crystal  space group  expt.  theory  E_form [eV per atom]
Ba2CoO4  Pnma  -  DFT (r2SCAN)  -2.29
Ca2SnSe4  Cmmm  -  r2SCAN+rVV10  -1.47
NaBaNb2O6  P4/mmm  -  DFT (r2SCAN)  -2.94
Cu2CoGeSe4  I-4  -  DFT (r2SCAN)  -0.33
Cu3FeS8  R-3  -  r2SCAN+rVV10  -0.29
Ti3TeS5  P3m1  -  DFT (r2SCAN)  -1.38
SrIn2O4  Pnma  -  DFT (r2SCAN)  -2.25
Th2C2Te  C2/c  -  DFT (r2SCAN)  -0.92
Tl3TaSe4  I-43m  -  r2SCAN+rVV10  -0.68
antiperovskite Mn4N  Pm-3m  formation enthalpy -30.3 kcal/mol (298 K)  DFT (r2SCAN)  -0.31
Y2AsS  R-3m  -  DFT (r2SCAN)  -2.07
Sc5Co  C2/m  -  DFT (r2SCAN)  -0.06
1T-chromium ditelluride  -  -  r2SCAN+rVV10  -0.36
Sr2Zn3Sn6  Cmcm  -  HSEsol  -0.35
potassium tetrachloroplumbate(II) (K2PbCl4)  Pbam  -  DFT (r2SCAN)  -1.89
AgZn2BO4  I-42m  -  r2SCANh  -1.66
Ba4Zr3O10  I4/mmm  -  DFT (r2SCAN)  -3.51
PdSbO4  I4_1md  -  r2SCAN+rVV10  -1.11
Li2MnTeO6  R3  -  r2SCAN+U  -1.75
1T-PtS2  P-3m1  formation enthalpy -108.8 kJ/mol, or -0.3759 eV/atom  r2SCAN+rVV10  -0.44
Li5Ni3N3  P-62m  -  DFT (r2SCAN)  -0.41
Sc4V2O9  P-3c1  -  hybrid DFT (HSE06)  -3.37
dicesium cerium hexachloride (Cs2CeCl6)  Fm-3m  Cs2CeCl6 (phase not stated): formation enthalpy -1974.1 kJ/mol (298 K)  DFT (r2SCAN)  -2.36
Sr2ZnReO6  I4/m  -  DFT (r2SCAN)  -2.41